DFT results

With DFT (r2SCAN), we obtain for MnGeO (Pmn21) a magnetic polarization J of 1.11 T and a spin polarization P at the Fermi energy of 32 %.
With DFT (r2SCAN), we obtain for yttrium ruthenium rhodium boride (YRu2RhB) (P4/mmm) a reflectivity for light of wavelength 450 nm of 54 %, a reflectivity for light of wavelength 550 nm of 43 %, a reflectivity for light of wavelength 633 nm of 42 % and a reflectivity for light of wavelength 650 nm of 43 %.
With hybrid DFT (HSE06), we obtain for cesium tetradecahydrononaborate (P-1) a calculated min. direct gap of 4.74 eV and a bandgap calculated with spin–orbit coupling (SOC) of 4.73 eV.
Calculations on the Mn-Ru-Al compound MnRu6Al5 (Cmmm) with DFT (r2SCAN) yield a density of states at the Fermi energy of 0.67 per eV per atom.
With r2SCAN+rVV10, we obtain for CaLa2YSe4 (P2/m) an average QTAIM charge of Ca of 1.43 e, an average QTAIM charge of La of 1.50 e, an average QTAIM charge of Y of 1.78 e and an average QTAIM charge of Se of -1.55 e.
Calculations on AuAgTeSe3 (P21/m) with r2SCAN+rVV10 yield an incompressibility of 34 GPa.
With DFT (r2SCAN), we obtain for ScZrAuIn (P4mm) a spectral width of the indefinite-permittivity range of 0.00 eV and a mean interband ε″ (800–2500 nm) of 36.
With DFT (r2SCAN), we obtain for Y6CoSe5 (C2/m) an on-site magnetic moment m_Co of -0.81 μB.
Calculations on the Y-Ir-Zn compound YIr3Zn2 (P6/mmm) with DFT (r2SCAN) yield a spectral width of the indefinite-permittivity range of 0.00 eV and a mean interband ε″ (800–2500 nm) of 49.
With DFT (r2SCAN), we obtain for AgGaO5Se (C2/c) a formation energy from the elements of -1.0 eV per atom.
With DFT (r2SCAN), we obtain for Ti3CSbN (P-3m1) a reflectivity for light of wavelength 450 nm of 43 %, a reflectivity for light of wavelength 550 nm of 51 %, a reflectivity for light of wavelength 633 nm of 63 % and a reflectivity for light of wavelength 650 nm of 64 %.
Calculations on the Ho-Pd-Zn compound HoPdZn (P-62m) with DFT (r2SCAN) yield a G of 26.8 GPa, a Young's modulus (Y) of 73.7 GPa, a Poisson's coefficient ν of 0.38, a density of 9.77 g/cc, a hydrostatic bulk modulus of 99.8 GPa and a Ranganathan–Ostoja-Starzewski anisotropy index of 0.33.
Calculations on the Ca-Mg-Rh compound Ca3MgRh8 (R3m) with DFT (r2SCAN) yield an ε′(633 nm) of -19 and an imaginary part of the relative permittivity at 633 nm of 18.
With r2SCAN+rVV10, we obtain for CsTl2MgCl5 (Immm) an energy above the convex hull of 32 meV per atom, a cohesion energy of 3.35 eV per atom, a density of 4.56 g/cc and an energy of formation including the spin-orbit interaction of -1.774 eV per atom.
With DFT (r2SCAN), we obtain for the Sr-Al-Sn compound SrAlSn3 (C2/m) a calculated bandgap energy of 0.0 eV.
With r2SCAN+rVV10, we obtain for CaBr2·4H2O (P-1) an average atomic basin volume of calcium from Bader analysis of 12.6 Å³, an average atomic basin volume of oxygen from Bader analysis of 16.9 Å³, an average atomic basin volume of hydrogen from Bader analysis of 2.1 Å³ and an average atomic basin volume of bromine from Bader analysis of 36.3 Å³.
With DFT (r2SCAN), we obtain for chenite (Pb4CuS2O14H6) an electron DOS effective mass of 12 mₑ, an effective density of states in the conduction band at room temperature of 1.1e+21 cm^-3, a CB1–CB2 separation within the CBM spin channel of 1.71 eV, an E_CBM(opposite spin) − E_CBM of 1.74 eV, a hole effective mass mp* of 17 mₑ and a density-of-states mass md* for holes of 9.1 mₑ.
With DFT (r2SCAN), we obtain for Ca2MnIr4Ge3 (P-4m2) a magnitude of ms(Mn) with SOC of 3.61 μB.
Calculations on thallium tungsten chloride (Tl2WCl8) (C2/m) with hybrid DFT (HSE06) yield a calculated bandgap energy of 0.4 eV.
With DFT (r2SCAN), we obtain for the Mg-Pd-Au compound Mg2PdAu (P4/mmm) an average QTAIM charge of Mg of 1.60 e, an average QTAIM charge of Pd of -1.63 e and an average QTAIM charge of Au of -1.57 e.
Calculations on C18H14BrN3O2S (P-1) with r2SCAN+rVV10 yield an electron DOS effective mass of 6.8 mₑ, an effective density of states in the conduction band at room temperature of 4.5e+20 cm^-3, an energy separation between the two lowest conduction bands of 0.01 eV, a hole effective mass mp* of 6.0 mₑ, a density-of-states mass md* for holes of 7.1 mₑ and a valence-band effective DOS at room temperature of 4.7e+20 cm^-3.
Calculations on sodium silver hafnium fluoride (NaAgHfF6) (P-31c) with hybrid DFT (HSE06) yield a calculated min. direct gap of 5.28 eV, a bandgap calculated with spin–orbit coupling (SOC) of 5.13 eV and a calculated SOC-corrected minimum direct gap of 5.17 eV.
With hybrid DFT (HSE06), we obtain for cesium bismuth beryllium chloride (CsBiBeCl6) (P3) a calculated bandgap energy of 5.0 eV.
As measured, BaSnS2 (monoclinic, P21/c) has a band gap of 2.4 eV. With r2SCAN+rVV10, we obtain for barium tin sulfide (BaSnS2) (P21/m) a calculated bandgap energy of 1.0 eV.